Calculated properties

amorphous SiO2 with 4.1×10¹⁴ OH/cm², reaction Mo(CO)6 → Mo(CO)5* + CO at a full inhibitor layer of trimethoxy(phenyl)silane (bound by SiPh(OMe)3 + H* → SiC8H11O2* + CH4O; 2.1 per nm²), less one molecule per cell,, cell footprint 1.45 nm², gas pressure set to 10 Pa by transition-state theory on rev-vdW-DF2//r²SCAN+rVV10 (remark: not checked against measurements; one patch of a glass that a learned potential made; the reference layer relaxed to a lower form; the slab has a lower form; with estimated vibrations) -> log10(r_net / s⁻¹) per site at 150 °C, competing reactions neglected -8.9, log10(r_net / s⁻¹) per site at 250 °C, competing reactions neglected -7.3, log10(r_net / s⁻¹) per site at 350 °C, competing reactions neglected -6.1